DFT results

We ran r2SCAN on PrHo3S6 [P21/m] and found that its electrons per atom (filled shells, Pr 5d) is 1.8, its electrons per atom (filled shells, Ho 5d) is 1.8, its electrons per atom (filled shells, S 3p) is 4.7 and its band centre from the valence band top (filled shells, S 3p) is -2.18 eV.
We ran r²SCAN+rVV10 on Pb3O2I2 [Pnma] and found that its electrons per atom (filled shells, Pb 6s) is 1.8, its band centre from the valence band top (filled shells, Pb 6s) is -6.23 eV, its electrons per atom (filled shells, Pb 6p) is 1.2, its band centre from the valence band top (filled shells, Pb 6p) is -2.70 eV, its electrons per atom (filled shells, O 2p) is 4.9 and its band centre from the valence band top (filled shells, O 2p) is -2.52 eV.
We ran r²SCAN+rVV10 on tetragonal CaMnSb2 [P4/nmm] and found that its electrons per atom (filled shells, Mn 3d) is 5.5, its band centre from the Fermi level (filled shells, Mn 3d) is -3.69 eV, its electrons per atom (filled shells, Sb 5s) is 1.8, its band centre from the Fermi level (filled shells, Sb 5s) is -9.40 eV, its electrons per atom (filled shells, Sb 5p) is 4.1 and its band centre from the Fermi level (filled shells, Sb 5p) is -2.76 eV.
When monoclinic LaYC [C2/m] is calculated with r²SCAN+rVV10, the electrons per atom (filled shells, La 5d) is 2.1, the electrons per atom (filled shells, La 4f) is 0.1, the band centre from the Fermi level (filled shells, La 4f) is -1.59 eV, the electrons per atom (filled shells, Y 4d) is 1.8, the electrons per atom (filled shells, C 2p) is 3.2 and the band centre from the Fermi level (filled shells, C 2p) is -1.89 eV.